Ce_Zn-doped MgZnO2 (Pmc2_1, 3.12% of Zn sites, 6.6×10^20 cm^-3), non-SOC calculation, ordered alloy host at its undoped r2SCAN lattice constants, periodic neutral impurity array; r2SCAN (remark: not checked against measurements; its carriers are neither clearly free nor bound); mean energy of the second-lowest minority-spin Ce f level in the conduction band (above the valence band edge) 5.82 eV; bottom of the second-lowest minority-spin Ce f level in the conduction band (above the valence band edge) 5.6 eV; top of the second-lowest minority-spin Ce f level in the conduction band (above the valence band edge) 6.49 eV; filling of the second-lowest minority-spin Ce f level in the conduction band 0.0 %; share on Ce of the second-lowest minority-spin Ce f level in the conduction band 50 %